With rSCAN, we obtain for LuBiV2O8 (space group I-4) (remark: doubtful) an average electron effective mass of 2.58 mₑ. Calculations on the (100) surface of Ni3Fe (space group I4/mmm) (5.3 Å film) with DFT (LDA) yield a density of states N(E) averaged over approximately EF ± 0.2 eV of 1.180 states/eV per atom, a spin polarization around the Fermi energy of -66.55 % and a maximum local spin moment of 3.054 Bohr magnetons. With DFT-r2SCAN, we obtain for a sheet of TiSn2S6 (space group C2/m) (2 layers) an EA of 5.89 eV. With DFT-PBE, we obtain for a V(S)^{0} center in a sheet of zirconium disulphide (supercell size: 36 atoms) an E_vac − EF of 5.19 eV.